First-principles data

GGA-PBEsol predicts that a sheet of KBr has an ionization potential (IP) of 6.06 eV. GGA-PBE gives a freestanding sheet of ordered SnS0.5Se0.5 (uniaxial ε = +1.2% along the shortest lattice translation) (remark: doubtful) an ionization potential (IP) of 4.34 eV. PBE+SOC gives a freestanding sheet of ordered W0.25Mo0.75S0.25Se1.75 (in-plane εxx = εyy = -2%) (remark: doubtful) an ionization potential (IP) of 5.21 eV. GGA-PBEsol gives a sheet of NaBiCl4 (+4% biaxial strain in its plane) an ionization potential (IP) of 7.46 eV. GGA-PBEsol predicts that a freestanding sheet of ordered W0.5Mo0.5S1.5Se0.5 (remark: doubtful) has an ionization potential (IP) of 5.89 eV. r²SCAN gives a freestanding sheet of Br2Cd (in-plane εxx = εyy = +1.5%) an ionization potential (IP) of 7.71 eV. PBE0@PBE predicts that a freestanding sheet of ordered Hf0.5Zr0.5Sn2S6 (uniaxial ε = +4% along the shortest lattice translation) has an ionization potential (IP) of 7.84 eV. HSE06@PBE predicts that a freestanding sheet of ordered Hf0.8Zr0.2S2 (in-plane uniaxial ε = +3%, ⊥ shortest lattice translation) has an ionization potential (IP) of 6.82 eV. GGA-PBE gives a freestanding sheet of PbS2Se2Sn3 (in-plane εxx = εyy = -1.5%) (remark: doubtful) an ionization potential (IP) of 4.23 eV. PBE+D3(BJ) predicts that a freestanding sheet of GeSSe (in-plane εxx = εyy = +1.5%) (remark: doubtful) has an ionization potential (IP) of 6.13 eV. WC gives a freestanding sheet of BiSbSe3 an ionization potential (IP) of 5.67 eV. HSE06@PBE gives a freestanding sheet of ordered PbS0.5Se0.5 (in-plane uniaxial ε = +2%, ⊥ shortest lattice translation) (remark: doubtful) an ionization potential (IP) of 4.74 eV. GGA-PBE gives a freestanding sheet of IInTe (uniaxial ε = +3% along the shortest lattice translation) an ionization potential (IP) of 6.23 eV. PBE+SOC predicts that a sheet of GeS has an ionization potential (IP) of 5.07 eV. GGA-PBE predicts that a freestanding sheet of GaInSeTe2 (keeping the InSbSeTe2 lattice) has an ionization potential (IP) of 5.12 eV. LDA gives a sheet of RbI an ionization potential (IP) of 5.63 eV.